First-principles data

compound & system & method & remark & ¹¹⁵In nuclear quadrupole coupling constant (C_Q) [MHz] \\
\hline
a-InGaZnO4 at a low density of 5.24 g/cm³ & In atom (bonded to 5 O; 3.69 Å from the defect) at interstitial H (charge -1; as H on metal; nearest metals Ga at 1.6 Å, Ga at 1.8 Å, Ga at 2.6 Å, Zn at 2.7 Å and Zn at 3.4 Å) & HSE06 on r²SCAN geometries & such values missed their lab check, which had only other elements; a learned potential made the glass; usually not the lowest form at this charge & -269 \\